Simulation summary

## LiNaSe$_{2}$ (P6$_{3}$/mmc)
PBEsol+D3(BJ) results
remark: doubtful: it includes the strain energy of another functional's geometry
heat of formation: -0.83 eV per atom

## Al$_{2}$W (Fm$\bar{3}$m)
DFT-PBE results
average DOS within approximately ±0.2 eV of the Fermi level: 1.153 states/eV per atom
average Fermi velocity: 3.764 10⁵ m/s

## TiSrGeO$_{5}$ (P2$_{1}$/c), +2.4% equibiaxial strain in (001), other strain components zero
DFT-PBEsol results
strain energy: 12.54 meV atom⁻¹
avg. in-plane stress (+ = tension): 6.261 GPa

## CaLaAlO4 (I4mm), on the lattice of SrLaAlO4
DFT-PBEsol results
lowest ω$_{opt}$(Γ) (< 0 if imaginary): 107.9 cm-1